DFT results

When TaMoN2 (space group P-3m1, No. 164) is calculated with PET-OMat-S (machine-learned potential) (remark: without LO-TO splitting), the highest-frequency Γ mode without LO–TO splitting is 548 cm⁻¹.

When GeSiN2O (space group P2_1, No. 4) (+1% axial strain in the [010] direction) is calculated with PBEsol, the theoretical Eg^dir is 3.669 eV.

When Ca3HfCAs2 (space group P-6m2) is calculated with PBEsol, the average volume per atom is 23.4 Å3/atom.

When In2PAs (space group P-4m2, No. 115) is calculated with r²SCAN, the mass density is 5.144 g/cc and the mean distance to the closest neighbouring atom is 2.587 angstrom.

We ran PBE on an atomically thin sheet of SnSeTe and found that its mean distance to the closest neighbouring atom is 2.820 angstrom, its vertical distance between the top and bottom atoms is 3.602 angstrom, its a is 3.973 angstrom, its lattice parameter b is 6.954 angstrom and its mean distance d_avg of the 8 nearest atoms from the Sn site is 3.126 angstrom.

When GaB5P6 (space group Cm, No. 8) (+1.5% (001) biaxial strain, out-of-plane dimension fixed) is calculated with MACE-MPA-0 (machine-learned potential), the strain energy is 5.438 meV per atom and the ⟨σ∥⟩ (tension positive) is 4.366 GPa.

When Li4TaBiV2O12 (space group R3, No. 146) (+1.6% equibiaxial strain in (0001)) is calculated with PBEsol, the a is 5.166 angstrom, the c is 26.91 angstrom, the mass density is 5.700 g/cc, the mean distance to the closest neighbouring atom is 1.876 angstrom, the shortest Ta–neighbor distance in the first coordination shell is 1.876 angstrom and the maximum first-shell Ta–neighbour separation r_max is 1.876 angstrom.

We ran PBEsol on SrPt2As2 (space group P4/nmm) (-0.8% biaxial strain in the (100) plane) and found that its c is 9.892 angstrom, its mass density is 10.70 g/cc, its mean distance to the closest neighbouring atom is 2.655 angstrom, its shortest As–neighbor distance in the first coordination shell is 2.463 angstrom, its maximum first-shell As–neighbour separation r_max is 2.579 angstrom and its lattice strain perpendicular to the (100) planes is 1.002 %.

When CaCuP (space group P6_3/mmc, No. 194) (+3% axial strain in the [0001] direction) is calculated with PBEsol (remark: without LO-TO splitting), the highest-frequency Γ mode without LO–TO splitting is 313 cm⁻¹.

We ran PBEsol on hafnium titanate (space group C2/m, No. 12) (-1.5% axial strain in the [010] direction) and found that its CBM effective mass is 0.80 m_0.

We ran PBE on MnFeNi2 (space group C2/m, No. 12) (under uniaxial strain of +2% in the [100] direction, other dimensions fixed) (remark: not the ground state) and found that its magnetic moment is 1.43 Bohr magnetons per atom.

When SnZnGe2N4 (space group Cm, No. 8) is calculated with PBEsol, the formation energy from the elements is 0.05 eV atom⁻¹.